DFT results

formula; symmetry; theory; bulk-to-shear modulus ratio; v_l [km s⁻¹]; sound velocity v_T (shear mode) [km s⁻¹]; Debye sound velocity v_D [km s⁻¹]; Θ_D [K]; κ_L,min [W/(m K)]; expt.
Zn2SiO4; I-42m, tetragonal; r2SCAN meta-GGA; 3.09; 6.14; 2.92; 3.28; 424; 1.3; Zn2SiO4 (willemite, R-3): Debye temperature 815 K (298 K, calorimetric, effective value from room-temperature heat capacity)